First-principles data

* GaOBr (Pca2₁, no. 29): r2SCAN with spin–orbit coupling spin splitting ΔE_VB 0.00 meV, valence-band linear Rashba/Dresselhaus spin-splitting coefficient 0.09 eV Å, conduction band spin-splitting energy 0.00 meV, conduction band spin splitting parameter α_c 0.06 eV Å
* Rb₂CuAlP₂ (Ibam, no. 72): r2SCAN with spin–orbit coupling spin splitting ΔE_VB 0.00 meV, valence-band linear Rashba/Dresselhaus spin-splitting coefficient 0.00 eV Å, conduction band spin-splitting energy 0.00 meV, conduction band spin splitting parameter α_c 0.00 eV Å
* C₄S₆ (P2₁/c, no. 14): r2SCAN with spin–orbit coupling spin splitting ΔE_VB 0.00 meV, valence-band linear Rashba/Dresselhaus spin-splitting coefficient 0.00 eV Å, conduction band spin-splitting energy 0.00 meV, conduction band spin splitting parameter α_c 0.00 eV Å
* C₁₈H₂₀N₂Se₂ (P1̄, no. 2): r2SCAN with spin–orbit coupling spin splitting ΔE_VB 0.00 meV, valence-band linear Rashba/Dresselhaus spin-splitting coefficient 0.00 eV Å, conduction band spin-splitting energy 0.00 meV, conduction band spin splitting parameter α_c 0.00 eV Å
* C₂₄H₁₂B₂N₄O₄ (P1̄, no. 2): r2SCAN with spin–orbit coupling spin splitting ΔE_VB 0.00 meV, valence-band linear Rashba/Dresselhaus spin-splitting coefficient 0.00 eV Å, conduction band spin-splitting energy 0.00 meV, conduction band spin splitting parameter α_c 0.00 eV Å
* C18H18ClNO (P-1): r2SCAN with spin–orbit coupling spin splitting ΔE_VB 0.00 meV, valence-band linear Rashba/Dresselhaus spin-splitting coefficient 0.00 eV Å, conduction band spin-splitting energy 0.00 meV, conduction band spin splitting parameter α_c 0.00 eV Å
* C₁₄H₁₉ClO (P2₁/m, no. 11): r2SCAN with spin–orbit coupling spin splitting ΔE_VB 0.00 meV, valence-band linear Rashba/Dresselhaus spin-splitting coefficient 0.00 eV Å, conduction band spin-splitting energy 0.00 meV, conduction band spin splitting parameter α_c 0.00 eV Å
* Tl₃PbIn₃Br₈ (R3̄m, no. 166): r2SCAN with spin–orbit coupling spin splitting ΔE_VB 0.00 meV, valence-band linear Rashba/Dresselhaus spin-splitting coefficient 0.00 eV Å, conduction band spin-splitting energy 0.00 meV, conduction band spin splitting parameter α_c 0.00 eV Å
* Sn₄GeSe₆ (Cc, no. 9): r2SCAN with spin–orbit coupling spin splitting ΔE_VB 42 meV, conduction band spin-splitting energy 22 meV
* Pb4MgSe5 (R-3m): r2SCAN with spin–orbit coupling spin splitting ΔE_VB 0.00 meV, valence-band linear Rashba/Dresselhaus spin-splitting coefficient 0.00 eV Å, conduction band spin-splitting energy 0.00 meV, conduction band spin splitting parameter α_c 0.00 eV Å
* TlPdAuCl₆ (Cm, no. 8): r2SCAN with spin–orbit coupling spin splitting ΔE_VB 16 meV, valence-band linear Rashba/Dresselhaus spin-splitting coefficient 0.11 eV Å, conduction band spin-splitting energy 24 meV
* Lu(OH)₂Cl (P2₁/m, no. 11): r2SCAN with spin–orbit coupling spin splitting ΔE_VB 0.00 meV, valence-band linear Rashba/Dresselhaus spin-splitting coefficient 0.00 eV Å, conduction band spin-splitting energy 0.00 meV, conduction band spin splitting parameter α_c 0.00 eV Å
* CaYON (P4/mmm, no. 123): r2SCAN with spin–orbit coupling spin splitting ΔE_VB 0.00 meV, valence-band linear Rashba/Dresselhaus spin-splitting coefficient 0.00 eV Å, conduction band spin-splitting energy 0.00 meV, conduction band spin splitting parameter α_c 0.00 eV Å
* La₂BiF₁₁ (Ibam, no. 72): r2SCAN with spin–orbit coupling spin splitting ΔE_VB 0.00 meV, valence-band linear Rashba/Dresselhaus spin-splitting coefficient 0.00 eV Å, conduction band spin-splitting energy 0.00 meV, conduction band spin splitting parameter α_c 0.00 eV Å
* C8H2O3Br2 (P-1): r2SCAN with spin–orbit coupling spin splitting ΔE_VB 0.00 meV, valence-band linear Rashba/Dresselhaus spin-splitting coefficient 0.00 eV Å, conduction band spin-splitting energy 0.00 meV, conduction band spin splitting parameter α_c 0.00 eV Å
* RbNaAg₂Cl₄ (I222, no. 23): r2SCAN with spin–orbit coupling spin splitting ΔE_VB 0.00 meV, valence-band linear Rashba/Dresselhaus spin-splitting coefficient 0.07 eV Å, conduction band spin-splitting energy 0.00 meV
* Rb₂KIrBr₆ (Fm3̄m, no. 225): r2SCAN with spin–orbit coupling spin splitting ΔE_VB 0.00 meV, valence-band linear Rashba/Dresselhaus spin-splitting coefficient 0.00 eV Å, conduction band spin-splitting energy 0.00 meV, conduction band spin splitting parameter α_c 0.00 eV Å
* Li₅CuO₂S (P4/mmm, no. 123): r2SCAN with spin–orbit coupling spin splitting ΔE_VB 0.00 meV, valence-band linear Rashba/Dresselhaus spin-splitting coefficient 0.00 eV Å, conduction band spin-splitting energy 0.00 meV, conduction band spin splitting parameter α_c 0.00 eV Å
* Cs₄Mg₃H₁₀ (Cmce, no. 64): r2SCAN with spin–orbit coupling spin splitting ΔE_VB 0.00 meV, valence-band linear Rashba/Dresselhaus spin-splitting coefficient 0.00 eV Å, conduction band spin-splitting energy 0.00 meV, conduction band spin splitting parameter α_c 0.00 eV Å
* SrGa₃Al₉O₁₉ (P6₃/mmc, no. 194): r2SCAN with spin–orbit coupling spin splitting ΔE_VB 0.00 meV, valence-band linear Rashba/Dresselhaus spin-splitting coefficient 0.00 eV Å, conduction band spin-splitting energy 0.00 meV, conduction band spin splitting parameter α_c 0.00 eV Å
* C9H13Cl3N2O (P-1): r2SCAN with spin–orbit coupling spin splitting ΔE_VB 0.00 meV, valence-band linear Rashba/Dresselhaus spin-splitting coefficient 0.00 eV Å, conduction band spin-splitting energy 0.00 meV, conduction band spin splitting parameter α_c 0.00 eV Å
* FeTeS (Pmn2₁, no. 31): r2SCAN with spin–orbit coupling spin splitting ΔE_VB 0.00 meV, conduction band spin-splitting energy 5 meV, conduction band spin splitting parameter α_c 0.20 eV Å
* Ga2TiF6 (P-3m1): r2SCAN with spin–orbit coupling spin splitting ΔE_VB 0.00 meV, valence-band linear Rashba/Dresselhaus spin-splitting coefficient 0.00 eV Å, conduction band spin-splitting energy 0.00 meV, conduction band spin splitting parameter α_c 0.00 eV Å
* Cs₂PBr₅ (I4mm, no. 107): r2SCAN with spin–orbit coupling spin splitting ΔE_VB 0.00 meV, conduction band spin-splitting energy 0.00 meV